PBE+SOC run on Ga2NP (space group P3m1), on the lattice of Al2NP finished: density of states within about 0.2 eV of the Fermi level = 0.078 states/eV per atom
PBE run on VNbCN (space group No. 160), (0001) in-plane biaxial strain of -2.4% finished: density of states within about 0.2 eV of the Fermi level = 0.432 states/eV per atom, mean Fermi velocity = 4.682 10⁵ m/s, energy relative to the unstrained cell = 21.78 meV/atom, mean in-plane stress, positive in tension = -14.69 GPa
PBE run on Pb2HfRuO6 (space group P4/mmm), at 5 GPa finished: density of states within about 0.2 eV of the Fermi level = 0.324 states/eV per atom, spin polarisation near the Fermi level = -9.89 %, largest spin moment on one atom = 1.083 μB
r2SCAN run on B2 NiAl (space group Pm-3m) finished: density of states within about 0.2 eV of the Fermi level = 0.400 states/eV per atom
RPBE run on TiTaC₂ (space group No. 166), (0001) in-plane biaxial strain of +1% finished: density of states within about 0.2 eV of the Fermi level = 0.296 states/eV per atom, mean Fermi velocity = 6.693 10⁵ m/s
PBEsol run on WZrS₄ (space group No. 187) (remark: doubtful) finished: density of states within about 0.2 eV of the Fermi level = 0.177 states/eV per atom
LDA run on zinc blende SnGe finished: density of states within about 0.2 eV of the Fermi level = 0.058 states/eV per atom
WC run on CaIn2Si2 (space group P4mm) (remark: doubtful) finished: density of states within about 0.2 eV of the Fermi level = 0.174 states/eV per atom